Calculated properties

With RPBE//rev-vdW-DF2, we obtain for the dissociation of adsorbed CH<sub>3</sub>CH(CH<sub>3</sub>)CH<sub>2</sub>C(CH<sub>3</sub>)CH<sub>3</sub> into adsorbed CH<sub>3</sub>CH(CH<sub>3</sub>)CHC(CH<sub>3</sub>)CH<sub>3</sub> and H on Ru(10-11) (remark: not checked against measurements) a ΔE<sub>rxn</sub> (species adsorbed separately) of -0.41 eV.
With optB88-vdW//r2SCAN+rVV10, we obtain for the reaction Mo(C6H6)2 → C12H11Mo* + H* (by C-H scission) on clean C54-TiSi<sub>2</sub>(001) (supercell area of 1.57 nm²) (remark: not checked against measurements; a structure isn't fully relaxed; the slab has a lower form) a reaction energy from the separated reactants to the adsorbed products of -2.79 eV.
Calculations on the reaction AlHCl* → AlCl* + H* on Al-terminated γ-TiAl(110) with r2SCAN+rVV10//rev-vdW-DF2 (remark: this method puts whole depositions too far uphill; the slab's lower magnetic state isn't used) yield a ΔE<sub>rxn</sub> (species adsorbed separately) of -0.55 eV.
Calculations on the etch step (*Si)SiF3 + F(g) → *Si• + SiF4(g) (F• breaking the last Si-Si back bond; once the site has reacted with 2 F2; Ge in place of one of the site's Si neighbours) on (2×1) Si(100) with F on every dimer atom, one each (cell area 1.18 nm²) with r2SCAN+rVV10 (remark: not checked against measurements; its electronic state is in doubt) yield a reaction energy before product desorption, relative to the separated reactants of -4.71 eV and an energy change on desorption of the gaseous product of 0.53 eV.
Calculations on the reaction IrHF5* → IrF5* + H* on Ir(111) with optB88-vdW//rev-vdW-DF2 (remark: this method puts whole depositions too far uphill) yield a ΔE<sub>rxn</sub> (species adsorbed separately) of -0.59 eV.
Calculations on the reaction Al(acac)(CH3)2* → Al(CH3)2* + acac* on Al-terminated θ-CuAl2(001) (acac: acetylacetonate) with RPBE//rev-vdW-DF2 (remark: this method puts whole depositions too far uphill; the surface itself rearranges) yield a ΔE<sub>rxn</sub> (species adsorbed separately) of 0.51 eV.
Calculations on the reaction P=O + HF → P(F)-OH of one molecule with one P=O bond in phosphosilicate glass (PSG) with P:Si = 1:8 (Si<sub>32</sub>P<sub>4</sub>O<sub>74</sub> model) (lowest identified by screening such bonds) with r2SCAN on r2SCAN+rVV10 geometries (remark: the same calculation in r2SCAN+rVV10 missed its lab check on reaction energies; the glass is a bond-switching model) yield an energy of reaction from the separated gas molecule and glass, negative when energetically favored of -0.32 eV.
Calculations on the surface reaction NH<sub>3</sub>_ads + O_ads → NH<sub>2</sub>_ads + OH_ads on Ru/Si-terminated CsCl-structure RuSi(110) with optB88-vdW//rev-vdW-DF2 (remark: not checked against measurements) yield a ΔE<sub>rxn</sub> (species adsorbed separately) of 0.35 eV.
Calculations on the dissociation of adsorbed CH<sub>2</sub>CO into adsorbed CH<sub>2</sub>C and O on Mo(111) with r2SCAN+rVV10//rev-vdW-DF2 (remark: not checked against measurements) yield a ΔE<sub>rxn</sub> (species adsorbed separately) of -1.19 eV.
Calculations on the reaction SiClF2* → SiF2* + Cl* on Si-terminated Mo5Si3(110) with optB88-vdW//rev-vdW-DF2 (remark: not checked against measurements) yield a ΔE<sub>rxn</sub> (species adsorbed separately) of -0.63 eV.
With r2SCAN+rVV10//rev-vdW-DF2, we obtain for the reaction Ni(iPr-dad)* → Ni* + iPr-dad* on Al/Ni-terminated NiAl(110) (iPr-dad: 1,4-diisopropyl-1,4-diazabutadiene) (remark: this method puts whole depositions too far uphill) a ΔE<sub>rxn</sub> (species adsorbed separately) of 0.28 eV.
Calculations on the reaction CH3* + H* → CH4(g) (recombinative desorption) at two bonded surface atoms (Ga-CH3 and As-H) on otherwise clean In0.5Ga0.5As(110) (1.46 nm² cell) with HSE06-D3(BJ)//r2SCAN+rVV10 (remark: not checked against measurements; one random arrangement of the alloy) yield a ΔE<sub>rxn</sub> (separated products) of -0.16 eV, a surface reaction energy excluding product desorption of -0.38 eV and a ΔE<sub>des</sub> of the gaseous product of 0.22 eV.
With r2SCAN+rVV10//rev-vdW-DF2, we obtain for CCCCC* → CCCC* + C* on Rh(111) (remark: not checked against measurements; the slab's lower magnetic state isn't used) a ΔE<sub>rxn</sub> (species adsorbed separately) of -0.36 eV.
With r2SCAN+rVV10//rev-vdW-DF2, we obtain for the reaction CH3CH2CH2* → CH3CHCH2* + H* on W(110) (remark: not checked against measurements) a ΔE<sub>rxn</sub> (species adsorbed separately) of -0.73 eV.
Calculations on the etch step HBr(g) → Br (on 2 Zn) + H (on 1 O) (HBr splitting its H-Br bond, starting over Ga and O) on bare a-InGaZnO<sub>4</sub> (cell area 1.16 nm²) with r2SCAN+rVV10 (remark: not checked against measurements; one patch of a glass that a learned potential made) yield an energy change from the separated reactants to the product of -2.82 eV.
Calculations on the reaction O-H* + Ru(EtCp)2 → O-Ru(EtCp)* + EtCpH (Ru(EtCp)2 = bis(ethylcyclopentadienyl)ruthenium) at a full inhibitor layer of aniline (bound by aniline + OH* → C6H6N* + H2O; 2.3 per nm²), less one molecule per cell, on hydroxylated monoclinic ZrO2(-111), with 4.5 bridging OH per nm² (1.33 nm² cell) with optB88-vdW//r2SCAN+rVV10 (remark: not checked against measurements; the separated products may be too high) yield a ΔE<sub>rxn</sub> (separated reactants → separated products) of 1.14 eV.
With rev-vdW-DF2, we obtain for *CH<sub>3</sub>C(N)NCHO + *O → *CH<sub>3</sub>C(N)NCO + *OH on Cu(111) (remark: not checked against measurements) a ΔE<sub>rxn</sub> (species adsorbed separately) of -0.04 eV.
Calculations on the etch step HBr(g) → Br (on 3 Pd) + H (on 3 Pd) (HBr breaking its H-Br bond) on bare Pd(111) (1.05 nm² cell) with RPBE//r2SCAN+rVV10 (remark: not checked against measurements; its electronic state is in doubt) yield an energy change from the separated reactants to the product of -1.08 eV.
With HSE06-D3(BJ)//r2SCAN+rVV10, we obtain for the reaction Ga(CH3)3(g) + H* → Ga(CH3)2* + CH4(g) (exchange with a surface group; the molecule's C atom bonds to the surface group's H atom, and the rest of the molecule stays on the surface) at a surface Al atom on hydrogen-terminated AlN(0001) surface (0.75 ML H coverage, 1.00 nm² surface cell) (remark: not checked against measurements; other bonds change too; the product isn't quite the equation's) a ΔE<sub>rxn</sub> from the separated reactants to the separated products of -0.30 eV, a reaction energy ΔE, separated reactants → adsorbed products (before desorption) of -0.46 eV and a ΔE<sub>des</sub> of the gaseous product of 0.16 eV.
With rev-vdW-DF2, we obtain for the reaction cyclo[CH(SiCl<sub>2</sub>)CHCHCHCH]* → cyclo[CH(SiCl)CHCHCHCH]* + Cl* on Si-terminated Mo<sub>3</sub>Si(110) (remark: not checked against measurements) a ΔE<sub>rxn</sub> (species adsorbed separately) of 0.33 eV.
With r2SCAN+rVV10//rev-vdW-DF2, we obtain for the reaction CCHCHCHC* → CHCHC* + CHC* on Si-terminated NiSi2(111) (remark: not checked against measurements; the surface itself rearranges) a ΔE<sub>rxn</sub> (species adsorbed separately) of 0.29 eV.
With RPBE//rev-vdW-DF2, we obtain for the elementary step SiI<sub>2</sub>CH<sub>2</sub>CHCH<sub>2</sub>* → CH<sub>2</sub>CHCH<sub>2</sub>* + SiI<sub>2</sub>* on NiSi(111) with mixed Ni/Si termination (remark: not checked against measurements; the surface itself rearranges; a bond is so stretched that an adsorbate may be little more than its pieces) a ΔE<sub>rxn</sub> (species adsorbed separately) of -0.46 eV.
Calculations on the reaction NiCp2* → Ni(cyclo[CCHCHCHCH])(Cp)* + H* on Ni-terminated δ-Ni2Si(100) (axes b < a < c) with r2SCAN+rVV10//rev-vdW-DF2 (remark: this method puts whole depositions too far uphill) yield a ΔE<sub>rxn</sub> (species adsorbed separately) of -2.51 eV.
Calculations on the etch step *PtF5 + *F → PtF6(g) (the Pt is an adatom, and takes F from the terrace) on Pt(111) whose terrace holds 8.4 F atoms per nm² (cell area 1.07 nm²) with RPBE//r2SCAN+rVV10 (remark: not checked against measurements; its electronic state is in doubt; the initial surface has a lower form) yield a reaction energy excluding product desorption of -0.59 eV and an energy of reaction forming the adsorbed product, lowest-energy structure found of -1.00 eV.